DFT results

Within HSE06 (partly with r2SCAN force constants) + T-matrix and Boltzmann transport, Sc on Al's site in alpha-Al2O3 in R-3c (neutral, 1e20 defects/cm³, averaged over directions) (remark: the same calculation in r2SCAN missed its lab check) is found to have a κ_ph at T = 200 K of 59.3 W m⁻¹ K⁻¹, a κ_ph at T = 400 K of 23.6 W m⁻¹ K⁻¹ and a κ_ph at T = 600 K of 15.4 W m⁻¹ K⁻¹. Within PBEsol (partly with r2SCAN force constants) + T-matrix and Boltzmann transport, an In_B center in cubic BN (neutral defects at 1e20 cm⁻³) (remark: the same calculation in r2SCAN missed its lab check; from a small supercell, whose images affect the defect strongly) is found to have a κ_ph at T = 200 K of 383 W m⁻¹ K⁻¹, a κ_ph at T = 400 K of 292 W m⁻¹ K⁻¹ and a κ_ph at T = 600 K of 254 W m⁻¹ K⁻¹. A Cl_N center in wurtzite AlN (isotropic average, 1×10²⁰ cm⁻³ neutral defects, Cl displaced from the lattice site after relaxation) was studied in r2SCAN + T-matrix and Boltzmann transport (remark: this method missed its lab check; the change in the bonds probably reaches beyond the atoms calculated), where its κ_ph at T = 200 K equals 129 W m⁻¹ K⁻¹, its κ_ph at T = 400 K equals 80.1 W m⁻¹ K⁻¹ and its κ_ph at T = 600 K equals 61.4 W m⁻¹ K⁻¹. A Cl_C center in 4H-SiC (4H structure, h site of the C sublattice, defect charge +3, 1 × 10^20 defects per cm³, scattering by free carriers omitted, mean over directions) was studied in PBEsol (partly with r2SCAN force constants) + T-matrix and Boltzmann transport (remark: the same calculation in r2SCAN missed its lab check on dopants that give free carriers; the defect's scattering is probably a little low; from a small supercell, whose images affect the defect strongly), where its κ_ph at T = 200 K equals 381 W m⁻¹ K⁻¹, its κ_ph at T = 400 K equals 151 W m⁻¹ K⁻¹ and its κ_ph at T = 600 K equals 101 W m⁻¹ K⁻¹. A Be_Ga center in beta-Ga2O3 in C2/m (Ga_tet site, -1 charge state, n_def = 1×10²⁰ cm⁻³, scattering by free carriers not included, isotropic average) was studied in HSE06 (partly with r2SCAN force constants) + T-matrix and Boltzmann transport (remark: the same calculation in r2SCAN missed its lab check on dopants that give free carriers; the defect's scattering is probably a little low; the change in the bonds probably reaches beyond the atoms calculated), where its κ_ph at T = 200 K equals 24.2 W m⁻¹ K⁻¹, its κ_ph at T = 400 K equals 11.0 W m⁻¹ K⁻¹ and its κ_ph at T = 600 K equals 7.27 W m⁻¹ K⁻¹. A Ga_Si center in zinc blende Ge0.5Si0.5 (ordered host, 1×10²⁰ defects per cm³ in charge state -1, excluding free-carrier scattering) was studied in HSE06 (partly with r2SCAN force constants) + T-matrix and Boltzmann transport (remark: the same calculation in r2SCAN missed its lab check on dopants that give free carriers; the real, disordered material conducts heat much less well), where its κ_ph at T = 200 K equals 108 W m⁻¹ K⁻¹, its κ_ph at T = 400 K equals 59.1 W m⁻¹ K⁻¹ and its κ_ph at T = 600 K equals 42.4 W m⁻¹ K⁻¹. A Li_Mg center in periclase (MgO) (charge state -1, free-carrier scattering neglected, defect concentration 1 × 10²⁰ cm⁻³) was studied in HSE06 (partly with r2SCAN force constants) + T-matrix and Boltzmann transport (remark: the same calculation in r2SCAN missed its lab check on dopants that give free carriers; the defect's scattering is probably a little low), where its κ_ph at T = 200 K equals 79.9 W m⁻¹ K⁻¹, its κ_ph at T = 400 K equals 36.7 W m⁻¹ K⁻¹ and its κ_ph at T = 600 K equals 23.2 W m⁻¹ K⁻¹. Within r2SCAN + T-matrix and Boltzmann transport, a Li_Zn center in zinc indium gallium oxide ZnInGaO4 in R3m (modeled as ordered, 1 x 10^20 defects per cm^3 of charge -1, ignoring phonon scattering by free carriers, mean over all directions) (remark: this method missed its lab check on dopants that give free carriers; the defect's scattering is probably a little low; the real, disordered material conducts heat much less well) is found to have a κ_ph at T = 200 K of 37.2 W m⁻¹ K⁻¹, a κ_ph at T = 400 K of 15.9 W m⁻¹ K⁻¹ and a κ_ph at T = 600 K of 10.3 W m⁻¹ K⁻¹.